Calculated properties

PBEsol+D3 gives a sheet of In2TeSe (space group P63mc) (1 layer) a hole mass (harmonic mean over directions) of 0.219 m_e.

r2SCAN predicts that a sheet of Pb2SeSO6 has a hole mass (harmonic mean over directions) of 8.636 m_e.

PBEsol gives Ge2N8Si3Zr (space group Pm, monoclinic) a hole mass (harmonic mean over directions) of 1.211 m_e.

optB88-vdW gives SiGe3C2O4 (space group C2) (remark: doubtful) a hole mass (harmonic mean over directions) of 0.786 m_e.

LDA predicts that ordered CoBr2.5Cl0.5 (space group Amm2, orthorhombic) has a hole mass (harmonic mean over directions) of 3.287 m_e.

r²SCAN+rVV10 predicts that Mg4Cd4S4Te3Se (space group Imm2) has a hole mass (harmonic mean over directions) of 0.405 m_e.

rVV10 predicts that Ge2SbScSe5 (space group P3m1, trigonal) has a hole mass (harmonic mean over directions) of 0.785 m_e and a highest zone-centre vibration of the computed cell of 249.6 cm⁻¹.

revPBE gives In2Sc4AlN7 (space group Imm2) a hole mass (harmonic mean over directions) of 0.445 m_e.

PBEsol+D3 gives ClF7I3Sb (space group P1, triclinic) (remark: doubtful) a hole mass (harmonic mean over directions) of 4.022 m_e.

r²SCAN+rVV10 gives BiSScTe2 (space group R3m, rhombohedral) a hole mass (harmonic mean over directions) of 0.256 m_e.

PBE predicts that Ge4Hf3Pt4Zr (space group P-43m, cubic) has a hole mass (harmonic mean over directions) of 0.346 m_e.

r²SCAN+D3(BJ) predicts that a nanosheet of CdI2-type magnesium diiodide (1 layer) has a hole mass (harmonic mean over directions) of 0.617 m_e.

LDA predicts that Mo3SSe3Te4W (space group Pm, monoclinic) has a hole mass (harmonic mean over directions) of 1.477 m_e.

LDA predicts that C2Li4N3P (space group Amm2, orthorhombic) (remark: doubtful) has a hole mass (harmonic mean over directions) of 0.631 m_e.

revPBE gives N8Si3Zr3 (space group R-3m, rhombohedral) a hole mass (harmonic mean over directions) of 0.640 m_e.

r2SCAN gives TiCl4 (tetrachlorotitanium) (space group C2/c, monoclinic) (remark: doubtful) a hole mass (harmonic mean over directions) of 1.422 m_e.

PBE gives Ge3Sn3N8 (space group Pm) (remark: doubtful) a hole mass (harmonic mean over directions) of 1.603 m_e.

PBEsol predicts that GeO7SiY2 (space group Cm, monoclinic) has a hole mass (harmonic mean over directions) of 2.869 m_e, a shear modulus (Hill average) of 51.80 GPa, a Young's modulus (Hill average) of 137.6 GPa, a highest zone-centre vibration of the computed cell of 1010 cm⁻¹, a Poisson's ratio (Hill average) of 0.328 and a longitudinal speed of sound in a polycrystal of 6.806 km/s.

PBEsol predicts that Mg3Zn2CdS3Se3 (space group Cm) has a hole mass (harmonic mean over directions) of 0.432 m_e and an energy of mixing from MgZnSSe and MgCdSSe in the R3m structure of -3.671 meV/atom.

LDA predicts that a nanosheet of ordered Al0.5Ga0.5Cl3 (space group C2, monoclinic) (2 layers) has a hole mass (harmonic mean over directions) of 2.048 m_e.

PBE predicts that ClFK2 (space group Pma2, orthorhombic) (remark: doubtful) has a hole mass (harmonic mean over directions) of 5.638 m_e.

optB88-vdW predicts that a sheet of HfS3 (space group P21/m) (2 layers) has a hole mass (harmonic mean over directions) of 0.479 m_e.

PBE predicts that ordered GaTe0.5Se0.5 (space group R3m, rhombohedral) (remark: doubtful: the gap is so narrow that the bands may be inverted) has a hole mass (harmonic mean over directions) of 0.131 m_e.

r²SCAN+D3(BJ) predicts that a sheet of Mo4Se5S3 (space group Cm) (2 layers) has a hole mass (harmonic mean over directions) of 1.249 m_e.

revPBE gives ordered GeS0.2Te0.8 (space group Cm, monoclinic) a hole mass (harmonic mean over directions) of 0.255 m_e.

Experiment gives InP (F-43m) a hole mass of 0.4 m_e (averaged). GLLB-SC gives zinc-blende InP (space group F-43m) a hole mass (harmonic mean over directions) of 0.181 m_e.

r2SCAN predicts that a nanosheet of F2H4N2Sn (space group C2/m, monoclinic) (2 layers) (remark: doubtful) has a hole mass (harmonic mean over directions) of 0.848 m_e.

LDA predicts that Al2N4ScY (space group I-4m2, tetragonal) has a hole mass (harmonic mean over directions) of 0.443 m_e and a highest zone-centre vibration of the computed cell of 687.6 cm⁻¹.

r²SCAN+D3(BJ) predicts that a nanosheet of ordered MoS1.5Te0.5 (space group Cm, monoclinic) (1 layer) has a hole mass (harmonic mean over directions) of 3.484 m_e.

PBE gives In2GeSiO7 (space group Cm) (remark: doubtful) a hole mass (harmonic mean over directions) of 1.688 m_e.

PBEsol gives GeHf2O8Sn (space group P-4m2, tetragonal) (remark: doubtful) a hole mass (harmonic mean over directions) of 3.810 m_e.

PBEsol+D3(BJ) predicts that Be2CsF8Na2Rb (space group P3, trigonal) (remark: doubtful) has a hole mass (harmonic mean over directions) of 6.682 m_e.